DFT results

TiNbSi4 [C2/m], (001) surface, 21.5 Å film by SCAN+rVV10 -> calculated band gap 0.00 eV
monoclinic RuInO4(001) surface [P2/c], 7.8 Å film by GGA-PBEsol (remark: not the ground state) -> calculated band gap 0.00 eV
Ba4Ru4AsP3 [I4mm] by r²SCAN -> calculated band gap 0.00 eV
W2SnS5Te [Cm], sheet, 2 layers by HSE -> calculated band gap 0.73 eV
tetragonal terbium oxytelluride (Tb2O2Te) [I4/mmm], (101) surface plane, 3.7 Å film by HSE -> calculated band gap 2.34 eV
AgCdInSe3 [Cm], (010) surface, 4.3 Å film by HSE12s -> calculated band gap 2.44 eV
monoclinic Fe5Pt4Pd(110) surface [P2/m], 6.9 Å film by r²SCAN -> calculated band gap 0.00 eV
MgHf4N5, (001) film, about 9 Å thick ({100} on the underlying cubic axes) by rev-vdW-DF2 -> calculated band gap 0.00 eV
tetragonal Sc4O5 [I4/m] by HSE -> calculated band gap 0.00 eV
SrCa5S6 [C2/m], (010) surface, 6.0 Å film by r²SCAN -> calculated band gap 1.75 eV
tetragonal W2IrRhNi8 [P-4m2] by r²SCAN -> calculated band gap 0.00 eV
rhombohedral strontium nitride hydride (Sr2NH) [R-3m] by HISS -> calculated band gap 3.13 eV
hexagonal Y3IrPd2Al3(10-10) surface [P-62m], 6.0 Å film by HISS -> calculated band gap 0.00 eV
triclinic PdFe4Ni2 [P-1] by HSE -> calculated band gap 0.00 eV
Mg3In2Ga, (010) slab, about 14 Å thick ({110} on the underlying tetragonal axes) by HISS -> calculated band gap 0.00 eV
TaTi3Pt2Al6 [P3m1] by r²SCAN -> calculated band gap 0.00 eV